{"formula": "NaCa4Ta3S12", "sg": "P21/c", "xc": "r2SCAN", "density [g/cm³]": 3.35, "energy above competing phases [meV/atom]": 29, "cohesive energy [eV/atom]": 5.07}
{"formula": "PmTeCl", "sg": "P4/nmm", "xc": "r²SCAN+rVV10", "density [g/cm³]": 6.40, "energy above competing phases [meV/atom]": -19}
{"formula": "monoclinic GaAlO3", "sg": "C2/m", "xc": "r2SCAN", "density [g/cm³]": 4.89, "energy above competing phases [meV/atom]": 2, "cohesive energy [eV/atom]": 5.69}
{"formula": "RuPtBe2", "sg": "Fm-3m", "xc": "PBEsol", "density [g/cm³]": 12.11, "states at Fermi level [per eV per atom]": 0.71}
{"formula": "Ac3AgGeO7", "sg": "P63", "xc": "r2SCAN", "density [g/cm³]": 8.47, "cohesive energy [eV/atom]": 5.88}
{"formula": "Pd3B", "sg": "Pnma", "xc": "r2SCAN", "density [g/cm³]": 10.78, "energy above competing phases [meV/atom]": -8, "cohesive energy [eV/atom]": 4.89, "states at Fermi level [per eV per atom]": 0.36, "experiment": "density = 10.925 g/cm³ (X-ray)"}
{"formula": "KThAu2Ge2", "sg": "P-3m1", "xc": "PBEsol", "density [g/cm³]": 9.01, "states at Fermi level [per eV per atom]": 0.84}
{"formula": "Ca2SBr2", "sg": "P-3m1", "xc": "r²SCAN+rVV10", "density [g/cm³]": 3.21, "energy above competing phases [meV/atom]": 9, "cohesive energy [eV/atom]": 4.46}
{"formula": "Cd(SCN)2", "sg": "P21/c", "xc": "r2SCAN", "density [g/cm³]": 2.92, "energy above competing phases [meV/atom]": 336, "cohesive energy [eV/atom]": 4.44}
{"formula": "ThHgPb", "sg": "P4/nmm", "xc": "PBEsol", "density [g/cm³]": 12.65, "states at Fermi level [per eV per atom]": 0.59}
{"formula": "KLiNb2O6", "sg": "R3", "xc": "r²SCAN+rVV10", "density [g/cm³]": 4.43, "cohesive energy [eV/atom]": 6.09}
{"formula": "Ag5VS4Cl2", "sg": "Amm2", "xc": "r²SCAN+rVV10", "density [g/cm³]": 5.16, "energy above competing phases [meV/atom]": 7, "cohesive energy [eV/atom]": 3.51}
{"formula": "YbAg2Si2", "sg": "I4/mmm", "xc": "r2SCAN", "density [g/cm³]": 7.98, "energy above competing phases [meV/atom]": -5, "cohesive energy [eV/atom]": 3.77}
{"formula": "Hf2Cu", "sg": "I4/mcm", "xc": "r2SCAN", "density [g/cm³]": 12.68, "energy above competing phases [meV/atom]": 65, "cohesive energy [eV/atom]": 5.63, "states at Fermi level [per eV per atom]": 1.19}
{"formula": "Y2AlSi2", "sg": "Immm", "xc": "r2SCAN", "density [g/cm³]": 4.26, "energy above competing phases [meV/atom]": -6, "cohesive energy [eV/atom]": 5.02, "states at Fermi level [per eV per atom]": 0.45}
{"formula": "Cu2ThTe3", "sg": "Cmcm", "xc": "r²SCAN+rVV10", "density [g/cm³]": 8.17, "cohesive energy [eV/atom]": 4.32}